crystal & case & method & remark & Mo 3d5/2 core-electron binding energy (CEBE) from E$_{F}$ on a scale anchored to one measured line [eV] & molybdenum 3d5/2 core-electron binding energy shift (ΔCEBE) from the same level in the substrate [eV] \\
\hline
clean Mo(110) & surface Mo atom (bonded to 10 Mo, and to Cl of the adsorbate; level with the adsorbate-free surface's top heavy atom; one of 6 alike) beside reacted Cl2 (split into 2 × Cl (on Mo)), 0.89 nm⁻² coverage & PBEsol ΔSCF on r2SCAN+rVV10 geometries & other products may be lower & 227.73 & -0.16 \\